Computed values

tetragonal ordered BeTe0.5Se0.5 [P-4m2], calculated at 300 K by r2SCAN => cubic-to-harmonic force ratio in percent at classical thermal displacements 16, percentage of the inverse lifetime of heat-carrying phonons due to four-phonon collisions 6, coherence contribution to lattice thermal conductivity in percent 0.00